DFT results

formula & symmetry & system & theory & remark & work function Φ [eV] \\
\hline
Nb3Pd & - & slab cut parallel to the (010) plane, film thickness ~9 Å, {110}-oriented with respect to the parent cubic axes, Zr in place of the outermost Nb & r²SCAN & - & 4.1 \\
MoGe2(0001) & P6222, #180 & 6.7 Å thick layer & LDA & - & 4.7 \\
La2NiCuO6 & - & slab cut parallel to the (11-20) plane, thickness ~11 Å, N replacing the outermost O atoms & r²SCAN & doubtful & 5.2 \\
SrFeN2 & - & (110) film, about 9 Å thick (on the ordered crystal's own axes), with As for the outermost N & r²SCAN & - & 3.1 \\
ordered RuGe0.5Sn0.5(1 1 0) & P4/mmm, #123 & 6.5 Å thick layer & PBEsol & - & 4.7 \\
Au4Cu(1 0 1) & I4/mmm, #139 & 11.3 Å thick layer & HSE06 & - & 4.9 \\
NbWMo2(1 0 0) & Immm, #71 & 7.9 Å thick layer & r2SCAN+SOC & - & 4.0 \\
MgIrZn & - & slab cut parallel to the (110) plane, with a thickness of about 9 Å & r2SCAN-L & - & 4.3 \\